First-principles data

Crystal, Space group, System, Functional, Result
ordered Hf0.5Ti0.5Rh3, P4/mmm, "neutral Ti-on-Hf antisite, 32-atom cell", HISS, "near-Fermi-level density of states (DOS, window half-width ≈ 0.4 eV) 0.523 states/eV per atom"
Ga2Si2O7, P21/c, "(010) surface, 14.1 Å film", HSE06 hybrid DFT, average nearest-neighbor distance ⟨dNN⟩ 1.667 Å; film thickness (nucleus to nucleus) 13.30 Å; minimum interatomic distance 1.578 Å